Calculated properties

Compound & Symmetry & System & Method & Remark & Result \\
\hline
InGaZnO4 in the amorphous phase & - & O atom (bonded to 1 In, 1 Ga and 2 Zn; 2.70 Å from the defect) at interstitial H (charge -1; as H on metal; nearest metals Zn at 1.7 Å, Ga at 1.7 Å, Zn at 2.7 Å, Ga at 3.2 Å and Ga at 3.2 Å) & r²SCAN & not checked against measurements; a learned potential made the glass; usually not the lowest form at this charge; without the cell's charged background, about 0.2 eV higher per unit of positive charge; with the core hole its sign may differ & O 1s binding energy shift without final-state effects, relative to the O average in the defect-free film 0.51 eV; ΔEB(O 1s, initial state) with respect to the same site in the defect-free cell -0.04 eV \\
H-for-O substitution in the TiN(001)/a-SiO2/TiN(001) stack (excess O: 1.7 nm⁻²) & - & N = 8.6×10¹³ cm⁻², 2.0 Å from the electrode's outermost plane at interface 1, site with 2 Si and 1 Ti bonds & LAK & one site in one model; another form of the defect shifts it differently; only its sign was checked against measurements & electron injection barrier shift (positive = EWF increase) 0.15 eV \\
Cl-adsorbed Mo(100) (θ = 2.5 Cl/nm², initially adsorbate-free surface) & - & reaction Cl(g) → Cl(surface), cell area 0.79 nm² & r2SCAN+rVV10 & this method missed its lab check; r2SCAN+rVV10's magnetism here may be an artefact & mean ΔE_rxn from zero up to this coverage -4.79 eV \\
polar orthorhombic (Pca21) Hf0.5Zr0.5O2 with In on 18.8% of the cation sites and compensating vacancies on 4.69% of the O sites & - & stress-free, one quasi-random Hf13Zr13In6O61 cell, single domain, axis 1 the long one and 3 along the polarization as counted from fluorite & LDA & not checked against measurements; the polar phase is strongly distorted; a more distorted form of the stress-free polar phase is lower & second-order elastic constant C11 354 GPa; second-order elastic constant C22 393 GPa; second-order elastic constant C33 366 GPa; second-order elastic constant C23 138 GPa; second-order elastic constant C13 114 GPa; second-order elastic constant C12 148 GPa \\
theta-Al2O3 & - & point defect H_{i}, at the energy minimum of the migration path & HSE06 & not checked against measurements & lowest principal value of the force dipole tensor at defect charge q = +1, Fermi level at the top of the valence band (positive when it dilates the crystal) -0.8 eV; middle eigenvalue of the elastic dipole tensor, charge state +1, EF at the valence band maximum (positive for lattice expansion) 3.5 eV; P_max(q = +1, EF = E_VBM), largest eigenvalue of the elastic dipole tensor (positive = expansion) 6.2 eV \\
Ge & - & point defect Br_{Ge} & HSE06 & - & closest bromine–germanium distance, charge state +2 2.66 angstrom; Δr(Br) from the lattice site, q = +2 0.16 angstrom; closest bromine–germanium distance, charge state 0 2.61 angstrom; Δr(Br) from the lattice site, q = 0 0.94 angstrom; closest bromine–germanium distance, charge state -1 2.48 angstrom; Δr(Br) from the lattice site, q = -1 1.42 angstrom \\
the Σ83 (735)[11-2] symmetric tilt grain boundary in diamond-cubic C & - & - & r²SCAN & not checked against measurements & grain-boundary energy, γGB 4.520 J m⁻²; volume expansion per unit grain boundary area 0.16 angstrom \\
carbon adatom on the (211) surface of iridium & - & - & rev-vdW-DF2 & - & shortest adsorbate-to-substrate C–Ir bond distance 1.92 angstrom \\
cubic Nb & No. 229 & shear plane (123), shear direction [-1-11], remaining stresses zero & r²SCAN & the structure may change to another form before the highest stress & strain perpendicular to the slip plane at a shear strain of 17.5% -0.5 %; strain perpendicular to the slip plane at a shear strain of 21% 0.2 %; strain perpendicular to the slip plane at a shear strain of 22.8% 0.5 %; strain perpendicular to the slip plane at a shear strain of 24.5% 0.8 % \\
perovskite-phase SrTiO3 with Sn occupying 2 of the Ti sites in 8 formula units & - & one quasi-random cell, stress-free, space group Cmc21, pseudocubic axes a ≤ b ≤ c, single domain at 0 K and fixed strain & r2SCAN+rVV10 with PBEsol's Born charges and ε∞ & this method missed its lab check; a very soft mode makes the permittivity uncertain along one axis; functionals disagree over twofold along one direction; the cell is polar, so this may be a frozen ferroelectric's response; its symmetry isn't settled; omits the quantum motion that keeps real SrTiO3 non-polar & ⟨εs⟩ 1610; a-axis static dielectric constant 65.5; b-axis static dielectric constant 2390; c-axis static dielectric constant 2390 \\
Si(100)-(2×1) with every dimer capped by one OH and one H, the OH groups aligned on one side of the row & - & O atom (in CO2; bonded to C, and to Si of the surface) of reacted CO2 (inserted into a surface Si-Si bond), adsorbate coverage of 0.85 per nm² & r2SCAN ΔSCF on r2SCAN+rVV10 geometries & other products may be lower & O 1s binding energy (referenced to the vacuum level of the adsorbate-free surface, calibrated to one measured line) 536.61 eV \\
bixbyite In2O3 & - & (N_{O}–H_{i}) defect complex, charge +1, spin 1/2, about C1 symmetry, nucleus: In with 5 O at 2.14 to 2.32 Å and 1 N at 2.15 Å, 2.15 Å from the atom with the most spin & PBEsol on HSE06 geometries & this charge is never the stable one; the sign means little, as η is near 1 & e²Qq/h of ¹¹⁵In -210 MHz \\